Simulation summary

Task: estimate the r2SCAN meta-GGA result for C4F2O2Tl (P-1) (+1.5% uniaxial strain along [010]).
Answer: d_max from Tl to its first coordination shell 3.281 Å and mean ε_trans -0.446 %

Task: estimate the r2SCAN meta-GGA result for ordered TlBr0.8I0.2 (C2/m) (+1.5% biaxial strain in the (001) plane).
Answer: d_max from Tl to its first coordination shell 3.521 Å and εzz (z normal to the (001) plane) -1.901 %

Q: What does r²SCAN+rVV10 give for Tl2SnF2Cl4 (C2/m) (-2% biaxial strain in the (001) plane)?
A: The d_max from Tl to its first coordination shell is 2.928 Å and the εzz (z normal to the (001) plane) is 2.195 %.